Simulation summary

With TPSS, we obtain for TaFe4Zn [F-43m] a density of states within about 0.2 eV of the Fermi level of 0.672 states/eV per atom, a spin polarisation near the Fermi level of 14.69 % and a largest spin moment on one atom of 1.717 μB.

Calculations on trigonal Hf3CoNi2Si3 [P3m1, trigonal] with MS-B86bl (remark: doubtful) yield a density of states within about 0.2 eV of the Fermi level of 0.565 states/eV per atom.

Calculations on cubic RuPtP [F-43m, cubic] (under biaxial strain of -0.5% in the (110) plane) with rev-vdW-DF2 yield a density of states within about 0.2 eV of the Fermi level of 0.345 states/eV per atom and a mean Fermi velocity of 8.390 10⁵ m/s.

Calculations on Sc3TiPd4 [I4/mmm] with TPSS yield a density of states within about 0.2 eV of the Fermi level of 0.949 states/eV per atom.

With r²SCAN, we obtain for InGe [F-43m] a density of states within about 0.2 eV of the Fermi level of 0.663 states/eV per atom, a mean Fermi velocity of 7.125 10⁵ m/s, an elastic constant C11 of 43.75 GPa, an elastic constant C12 of 47.64 GPa and an elastic constant C44 of 0.95 GPa.

Calculations on orthorhombic manganese tetraboride [Immm, orthorhombic] (under biaxial strain of +1.2% in the (100) plane) with r²SCAN yield a density of states within about 0.2 eV of the Fermi level of 0.101 states/eV per atom, a spin polarisation near the Fermi level of -18.67 %, a largest spin moment on one atom of 0.726 μB, an energy relative to the unstrained cell of 4.953 meV/atom and a mean in-plane stress, positive in tension of 9.130 GPa.

With HSE, we obtain for monoclinic B3AlN3Sb [Pm, monoclinic] a density of states within about 0.2 eV of the Fermi level of 0.106 states/eV per atom.

Calculations on V5In [Cmmm] with rVV10 yield a density of states within about 0.2 eV of the Fermi level of 0.835 states/eV per atom.

With SOGGA, we obtain for AlBN2 [P21/m] a density of states within about 0.2 eV of the Fermi level of 0.171 states/eV per atom.

Calculations on cubic Ba2NbMoO6 [Fm-3m, cubic] (P = 20 GPa) with DFT-LDA (remark: not the ground state; doubtful: the k-mesh, or the interpolation on it, may be too coarse) yield a density of states within about 0.2 eV of the Fermi level of 0.309 states/eV per atom.

With r²SCAN, we obtain for orthorhombic Au6CdSb [Pmm2, orthorhombic] a density of states within about 0.2 eV of the Fermi level of 0.242 states/eV per atom.

Calculations on cubic Ir7Hg [Fm-3m, cubic] with GGA-PBEsol (remark: doubtful) yield a density of states within about 0.2 eV of the Fermi level of 1.043 states/eV per atom.

With GGA-PBEsol, we obtain for FePd2Ga [P4/mmm] a density of states within about 0.2 eV of the Fermi level of 1.013 states/eV per atom, a mean Fermi velocity of 1.973 10⁵ m/s, a spin polarisation near the Fermi level of -84.87 %, a largest spin moment on one atom of 2.838 μB, an orbital moment of the most magnetic element of 0.125 μB and a shear modulus (Hill average) of 56.92 GPa.

Calculations on monoclinic Ca2W2N5 [C2/m, monoclinic] with vdW-DF-cx yield a density of states within about 0.2 eV of the Fermi level of 0.181 states/eV per atom.

Calculations on tetragonal niobium dioxide [I4_1/amd, tetragonal] (under biaxial strain of -1.5% in the (001) plane) with AM05 yield a density of states within about 0.2 eV of the Fermi level of 0.228 states/eV per atom.

Calculations on Y4Pt3Ga [Pmm2] (-1% biaxial strain in the (001) plane) with DFT-LDA yield a density of states within about 0.2 eV of the Fermi level of 0.713 states/eV per atom.

Calculations on MnP-type MoAs [Pnma] (-0.75% uniaxial strain along [010]) with vdW-DF3-opt1 yield a density of states within about 0.2 eV of the Fermi level of 0.607 states/eV per atom.

With HISS, we obtain for tetragonal La3Au2 [I4/mmm, tetragonal] a density of states within about 0.2 eV of the Fermi level of 0.809 states/eV per atom.

Calculations on In2CO [R-3m] with SCAN yield a density of states within about 0.2 eV of the Fermi level of 0.103 states/eV per atom.

With rMS-RPBEl, we obtain for rhombohedral TiZr3C3 [R3m, rhombohedral] (lattice parameters set to TiNb3C3 values) a density of states within about 0.2 eV of the Fermi level of 0.278 states/eV per atom.

Calculations on orthorhombic IrCuAl2 [Cmme, orthorhombic] with WC yield a density of states within about 0.2 eV of the Fermi level of 0.082 states/eV per atom.

Calculations on tetragonal Ta2PdSi2 [P4/mbm, tetragonal] (lattice parameters set to Hf2PdSi2 values) with rev-vdW-DF2 yield a density of states within about 0.2 eV of the Fermi level of 0.638 states/eV per atom.

Calculations on rhombohedral Zr2InB [R-3m, rhombohedral] with GGA-PBEsol yield a density of states within about 0.2 eV of the Fermi level of 0.595 states/eV per atom and a mean Fermi velocity of 4.083 10⁵ m/s.

Calculations on tetragonal Sr2CoPd3Ga4 [P-4m2, tetragonal] with r²SCAN yield a density of states within about 0.2 eV of the Fermi level of 0.481 states/eV per atom, a spin polarisation near the Fermi level of 3.96 % and a largest spin moment on one atom of 1.638 μB.